MACE-MPA-0 (machine-learned potential) predicts that tetragonal ScGaAl2N4 in P-42m has a bulk modulus of 174 GPa.